DFT results

Calculations on an O atom (neighbours Ga at 1.85 Å (which has 4 O), In at 2.13 Å (5 O), In at 2.22 Å (6 O)) in non-crystalline InGaZnO₄ (quenched structure 1 without defects, reorganized into a lower-energy form, spectrum broadened by 1 eV, energy scale aligned using the measured ZnO peak) with r2SCAN with a full core hole (remark: such values missed their lab check; a learned potential made the glass) yield an O K-edge absorption onset at a cross section of 0.25 Mb of 531.49 eV, a normalized first moment of the O K-edge XAS spectrum over 528–548 eV of 538.37 eV, an oxygen K-edge absorption peak energy (1st of 3 peaks) of 533.1 eV, an O K-edge absorption peak energy (2nd of 3 peaks) of 535.8 eV and an O K-edge XANES peak position (peak 3 of 3) of 539.5 eV.